Calculated properties

r2SCAN gives IrY2O5 (Pnma, #62) (remark: the magnetic order is undecided) a largest atomic magnetic moment of 0.06 μ_B, a magnetization of 0.02 T, an absolute DOS spin polarization at EF of 9 % and an energy advantage of parallel spin alignment over the best alternative arrangement of -39 meV per magnetic atom.
r²SCAN+U gives divanadium trioxide (Pbcn, #60) (remark: the magnetic order is undecided) a largest atomic magnetic moment of 1.55 μ_B, a magnetization of 0.95 T and an energy advantage of parallel spin alignment over the best alternative arrangement of 0.0 meV per magnetic atom. In experiments on V2O3 (phase not stated), the ordered moment is 1.2 μB (for V, antiferromagnetic insulating phase).
r²SCAN+rVV10 gives Mn2Zn11Ba2As2Te6Se6 (P2221, #17) a largest atomic magnetic moment of 3.92 μ_B, a magnetization of 0.00 T and an energy advantage of parallel spin alignment over the best alternative arrangement of -461 meV per magnetic atom.
r2SCAN predicts that InV3 (Pm-3n, #223) has a largest atomic magnetic moment of 1.62 μ_B, a magnetization of 0.00 T, an absolute DOS spin polarization at EF of 0.00 % and an energy advantage of parallel spin alignment over the best alternative arrangement of -115.7 meV per magnetic atom.
r²SCAN+rVV10 gives 2H-niobium(IV) selenide (P63/mmc, #194) (remark: the magnetic order is undecided) a largest atomic magnetic moment of 0.52 μ_B, a magnetization of 0.15 T, an absolute DOS spin polarization at EF of 62 % and an energy advantage of parallel spin alignment over the best alternative arrangement of 3 meV per magnetic atom.
r2SCAN predicts that Ti4Cr2Al2Sr7Si2O17 (I4/mmm, #139) (remark: the magnetic order is undecided) has a largest atomic magnetic moment of 2.95 μ_B, a magnetization of 0.16 T, an absolute DOS spin polarization at EF of 92 % and an energy advantage of parallel spin alignment over the best alternative arrangement of 0.0 meV per magnetic atom.
r2SCAN gives IrSiO4 (P1, #1) a largest atomic magnetic moment of 0.19 μ_B, a magnetization of 0.00 T and an absolute DOS spin polarization at EF of 0.00 %.
r²SCAN+U gives VLiSiO4 (P4122, #91) a largest atomic magnetic moment of 1.49 μ_B, a magnetization of 0.00 T and an energy advantage of parallel spin alignment over the best alternative arrangement of -83 meV per magnetic atom.
r2SCAN gives FeMn3Ge3 (P2, #3) a largest atomic magnetic moment of 3.62 μ_B, a magnetization of 1.41 T, an absolute DOS spin polarization at EF of 16 % and an energy advantage of parallel spin alignment over the best alternative arrangement of 10 meV per magnetic atom.
r²SCAN+U gives Co3B7O13I (R3c, #161) a largest atomic magnetic moment of 2.58 μ_B, a magnetization of 0.00 T and an energy advantage of parallel spin alignment over the best alternative arrangement of -9 meV per magnetic atom.
HSE06 predicts that BiOsWO7 (P21) (remark: the magnetic order is undecided) has a largest atomic magnetic moment of 0.29 μ_B and a magnetization of 0.00 T.
r2SCAN predicts that NbRuGaO6 (P21/c, #14) has a largest atomic magnetic moment of 1.05 μ_B and a magnetization of 0.00 T.
r²SCAN+rVV10 predicts that CuInO5As (C2/c, #15) has a largest atomic magnetic moment of 0.66 μ_B, a magnetization of 0.00 T and an energy advantage of parallel spin alignment over the best alternative arrangement of -13 meV per magnetic atom.
r2SCAN gives BaCo4N2 (Cmmm) (remark: the magnetic order is undecided) a largest atomic magnetic moment of 1.78 μ_B, a magnetization of 0.00 T, an absolute DOS spin polarization at EF of 0.00 % and an energy advantage of parallel spin alignment over the best alternative arrangement of -2 meV per magnetic atom.
r2SCAN predicts that strontium pernitride (C2/c, #15) has a largest atomic magnetic moment of 0.25 μ_B, a magnetization of 0.00 T, an absolute DOS spin polarization at EF of 0.00 % and an energy advantage of parallel spin alignment over the best alternative arrangement of -40 meV per magnetic atom.
r2SCAN gives SnRu2Co2Sc2Sb (P4mm, #99) a largest atomic magnetic moment of 1.15 μ_B, a magnetization of 0.00 T, an absolute DOS spin polarization at EF of 0.00 % and an energy advantage of parallel spin alignment over the best alternative arrangement of -12 meV per magnetic atom.